We ran LDA on a thin (11-20)-oriented layer of GaAlAs2 (gallium aluminum arsenide) (≈8-Å-thick layer, film plane {110} in the underlying cubic frame, outermost As exchanged for Sb) and found that its E_vac − E_CBM is 4.33 eV.

When Sc2TiSiO7 (010) (Cm) (8.7 Å thin film) is calculated with PBEsol, the E_vac − E_CBM is 2.54 eV.